First-principles data

## Cu2O (Pn-3m), Be on Cu's site, with the pure elements as reservoirs
r2SCAN with HSE06 band edges results
remark: not checked against measurements
formation energy (E<sub>F</sub> = E<sub>g</sub>/2): -1.55 eV
ground-state defect charge for E<sub>F</sub> − E<sub>V</sub> = E<sub>g</sub>/2: 1 e

## Ir (iridium) (Fm-3m), pure shear stress on the (111) plane in the [11-2] direction
PBEsol results
Cauchy shear stress at 1.4% shear strain: 2.98 GPa
Cauchy shear stress at 3.5% shear strain: 7.25 GPa
Cauchy shear stress at 7% shear strain: 13.5 GPa
Cauchy shear stress at 10.5% shear strain: 18.2 GPa

## O–W pair (neutral atoms, isolated), energies in the center-of-mass system, classical scattering by the repulsive branch of the lowest state identified
scalar-relativistic r2SCAN results
remark: not checked against measurements
momentum transfer cross-section σ<sub>mt</sub> at a collision energy of 100 eV: 2.72 Å²
momentum transfer cross-section σ<sub>mt</sub> at a collision energy of 300 eV: 1.72 Å²
momentum transfer cross-section σ<sub>mt</sub> at a collision energy of 1000 eV: 0.914 Å²
momentum transfer cross-section σ<sub>mt</sub> at a collision energy of 3000 eV: 0.445 Å²

## amorphous Si3N4 with 4.3 NH2 and 4.3 NH per nm², F atom (bonded to W; one of 5 alike) of intact adsorbed WF6, coverage 0.86 per nm²
HSE06 ΔSCF on r2SCAN+rVV10 geometries results
remark: its lab check passed, but had no case like this; one small patch, and a learned potential made the glass; the surface is metastable, as it has a lower form; partly dissociated, with a bond stretched by over 18%; less sure, as electrons probably drifted into a level that the hole pulls down
binding energy E<sub>b</sub> of the fluorine 1s level with respect to the vacuum level of the surface without adsorbates (calibrated to one measured line): 689.23 eV

## Bi-substituted 4H-SiC (P63mc, 2.08% of Si atoms replaced, dopant density 1.0×10²¹ cm⁻³), periodic array of neutral dopants, site beside 4 C (quasi-cubic), at the undoped r2SCAN lattice, site symmetry 3m
r2SCAN results
remark: not checked against measurements; another form is close in energy, and other methods may prefer it
⟨d<sub>NN</sub>⟩ around Bi: 2.194 Å
shortest bond length around Bi: 2.191 Å
length of the longest bond between bismuth and its nearest neighbours: 2.202 Å
magnitude of the Bi off-centring from the lattice site: 0.02 Å
magnetic moment per dopant atom: 0.23 μ_B
mean radius R<sub>1</sub> of the replaced atom's first coordination shell in the dopant-free host: 1.885 Å

## α-cristobalite SiO<sub>2</sub>(101) with single silanols (one OH per surface Si) at 4.9 per nm², reaction O-H* + ZrCl4 → O-ZrCl3* + HCl (first ligand exchange), 1.63 nm² slab cell
ωB97M-V//r2SCAN+rVV10 results
remark: r2SCAN+rVV10 missed its lab check on barriers; a lower path may exist; the saddle may be that of another motion
E<sub>a</sub> from the adsorbed state: 0.62 eV
apparent activation energy (TS relative to the separated reactants): -0.62 eV
backward barrier from an intermediate: 0.30 eV
E<sub>a</sub>,overall incl. desorption (largest energy increase from any state to a later one): 0.65 eV

## interstitial O in amorphous InGaZnO<sub>4</sub> (cooling rate of 3 × 10¹² K/s), at a site where it rests at charge 0 as a peroxide ion, with O bonded to Ga at 2.04 Å, Zn at 2.13 Å, In at 2.27 Å, and O bonded to In at 2.16 Å, In at 2.20 Å
HSE06 (relaxed in HSE06) results
remark: a learned potential made the glass; not checked against measurements, and a related check on crystals missed; one site in one model; includes a lasting rearrangement of the glass
charge-state transition level (0/-) under the CBM: 0.18 eV
charge-state transition level (0/2-) referenced to the VBM: 1.80 eV
charge-state transition level (0/-) referenced to the VBM: 2.39 eV

## H<sub>2</sub>O on 4H-polytype SiC(0001) whose top Si atoms each carry one OH, non-dissociative adsorption, θ = 1.02 nm⁻²
ωB97M-V//r2SCAN+rVV10 results
remark: not checked against measurements; an idealized termination
energy of adsorption, negative when adsorption is favorable: -0.40 eV

## O vacancy with added H near the amorphous HfO<sub>2</sub>/amorphous In<sub>3</sub>GaZn<sub>2</sub>O<sub>8</sub> interface, 6.4 Å deep in a-In<sub>3</sub>GaZn<sub>2</sub>O<sub>8</sub>, measured from interface 1
HISS results
remark: one site in one model; a lower structure may be missing; the passivant doesn't stay bonded at the defect; a nearby site is lower; a lower state of another sort isn't counted; not checked against measurements
passivation energy with respect to molecular H<sub>2</sub> for E<sub>F</sub> at midgap of amorphous In<sub>3</sub>GaZn<sub>2</sub>O<sub>8</sub> (exothermic < 0): -1.42 eV

## amorphous oxide with a metal composition of In:Ga:Zn = 1:1:2, Ga atom (bonded to 4 O at 1.83 to 1.86 Å), quenched structure 6, no defects
r2SCAN results
remark: such values missed their lab check; a learned potential made the glass
⁷¹Ga NMR quadrupolar coupling parameter C_Q: -13.9 MHz
quadrupolar asymmetry parameter η<sub>Q</sub>: 0.21

## SiBr<sub>3</sub> adsorbate on TaSi<sub>2</sub>(10-12), Si-terminated
r2SCAN+rVV10//rev-vdW-DF2 results
remark: the same calculation in rev-vdW-DF2 missed its lab check
ΔE<sub>f</sub> (vs. HBr(g), SiH<sub>4</sub>(g), H<sub>2</sub>(g)): -3.45 eV

## bare TiN(100) surface, reaction PhCOOH → C7H5O2* + H* (by O-H scission, with the H going to the surface's N; PhCOOH = benzoic acid), lateral cell area: 1.16 nm²
r2SCAN+rVV10 results
remark: this method missed its lab check on barriers; a structure isn't fully relaxed; the path was followed in a higher electronic state
activation barrier relative to the adsorbed state: 0.30 eV
apparent barrier (transition state vs. separated reactants): -1.58 eV

## amorphous Al<sub>2</sub>O<sub>3</sub> with a surface OH density of 7.2 nm⁻², surface O atom (bonded to H and 2 Al; donating an H bond to O; 2.5 Å below the adsorbate-free surface's top heavy atom) beside intact adsorbed AlHMe2, surface coverage 0.90 nm⁻²
r2SCAN ΔSCF on r2SCAN+rVV10 geometries results
remark: its lab check passed, but had no case like this; one small patch, and a learned potential made the glass; the surface is metastable, as it has a lower form; a bond of the surface opens
binding energy E<sub>b</sub> of the oxygen 1s level with respect to the vacuum level of the surface without adsorbates (calibrated to one measured line): 537.99 eV
O 1s binding energy shift relative to the substrate peak: 1.96 eV
initial-state contribution to the O 1s core-level shift relative to the substrate peak: 1.43 eV
final-state contribution to the O 1s core-level shift relative to the substrate peak: 0.53 eV

## the reaction SiHN(C(CH3)(NCH3))(CH3)* → SiN(C(CH3)(NCH3))(CH3)* + H* on Ru(0001)
r2SCAN+rVV10//rev-vdW-DF2 results
remark: the same calculation in rev-vdW-DF2 missed its lab check
forward activation barrier from the adsorbed reactant: 0.26 eV

## MgO (Fm-3m), Ga on Mg's site, charge +1, no free-carrier scattering, 1e20 defects/cm³
r2SCAN + T-matrix and Boltzmann transport results
remark: this method missed its lab check on dopants that give free carriers
lattice thermal conductivity at 300 K with defect scattering from the mass difference only: 45.5 W/(m·K)

## F-covered monoclinic HfO<sub>2</sub>(-111), 18.3 F atoms/nm², reaction Hf(OCH3)2* + F* + CH3OH(g) → Hf(OCH3)3* + HF(g) at a top Hf atom (originally bonded to already come out onto the surface, 6.3 Å from its site, and has 6 F), 1.31 nm² supercell with the surface rebuilt
ωB97M-V//r2SCAN+rVV10 results
remark: not checked against measurements; includes a rearrangement of the surface; the surface has many rebuilt forms, and lower ones may exist; the surface is metastable, as it has a lower form
energy of reaction for ligand uptake: 0.17 eV

## Cl at a subsurface interstitial site of Al-terminated θ-CuAl<sub>2</sub>(001), Cl in its lowest-energy position at 2.15–4.3 Å depth, 1.4 atoms nm⁻²
BEEF-vdW on rescaled rev-vdW-DF2 geometries results
remark: the same calculation in rev-vdW-DF2 missed its lab check on pure metals; metastable, as a structure with a displaced host atom lies lower
energy of absorption per Cl atom from HCl gas, releasing ½ H<sub>2</sub> gas (negative for exothermic uptake): 2.41 eV
E<sub>rel</sub> with respect to Cl_ads: 3.97 eV

## tungstenite (tungsten(IV) sulfide) (P6<sub>3</sub>/mmc), cerium replacing tungsten
r2SCAN+rVV10 with HSE06 band edges results
remark: a lower state may be missing; not checked against measurements
most positive thermodynamically stable charge state: 0.00 e

## Si(111), with one H on each top Si atom, etch step (*Si)3SiH + HF(g) → (*Si)3SiF + H2(g) (HF replacing H), 1.15 nm² cell
ωB97M-V//r2SCAN+rVV10 with a CCSD(T) cluster correction results
remark: not checked against measurements
pre-reaction adsorption energy, negative for a bound state: -0.10 eV
energy of reaction between the separated reactants and the separated products: -0.91 eV
reaction energy before product desorption, relative to the separated reactants: -0.96 eV
product desorption energy: 0.05 eV

## BPSG (Si<sub>28</sub>B<sub>6</sub>P<sub>4</sub>O<sub>75</sub> model, Si:B:P = 14:3:2), reaction Si-O + H2 → Si-H + H-O of one molecule with one Si-O bond, for one 1.61 Å Si–O bond chosen for its low-energy transition state, attacked Si coordinated by 4 O, leaving O by 2 Si, Si–O–Si angle 149°
rev-vdW-DF2 on r2SCAN+rVV10 geometries results
remark: not checked against measurements; the glass is a bond-switching model
energy of the pre-reaction complex relative to the gas-phase molecule and the bare glass: 0.18 eV

## amorphous In-Ga-Zn oxide (In:Ga:Zn = 2:1:2), O atom (bonded to 3 In and 1 Zn; 2.86 Å from the defect) at interstitial H (charge -1; as H on metal; nearest metals Zn at 1.8 Å, In at 1.8 Å, Zn at 3.0 Å, Ga at 3.0 Å and In at 3.0 Å)
HSE06 on r2SCAN geometries results
remark: such values missed their lab check; a learned potential made the glass; usually not the lowest form at this charge; includes a lasting rearrangement of the glass
¹⁷O quadrupole coupling constant (C_Q): 1.05 MHz

## bcc wolfram, monovacancy, lowest-energy state along the hop path
RPBE results
remark: the same calculation in PBEsol missed its lab check
one third of the trace of the isotropic elastic dipole tensor, Tr(P)/3 (positive if the defect expands the lattice): -9.9 eV

## Kr–Rb pair (neutral atoms, isolated), lowest-lying state found, central collision (b = 0), energy in the centre-of-mass frame
scalar-relativistic Hartree-Fock results
remark: not checked against measurements
closest-approach distance at 1000 eV: 0.628 Å
closest-approach distance at 3000 eV: 0.4433 Å

## amorphous In-Ga-Zn oxide (In:Ga:Zn = 10:1:1), O atom (bonded to 4 In; 3.49 Å from the defect) at interstitial H (charge +1; as a hydroxyl; nearest metals In at 2.5 Å, In at 2.7 Å, Zn at 2.7 Å, In at 2.9 Å and In at 3.1 Å)
r2SCAN results
remark: not checked against measurements; a learned potential made the glass; without the cell's charged background, about 0.2 eV higher per unit of positive charge; with the core hole its sign may differ
initial-state oxygen 1s core-electron binding energy minus its mean value in the film without defects: 0.46 eV
ΔE<sub>B</sub>(O 1s, initial state) with respect to the same site in the defect-free cell: 0.21 eV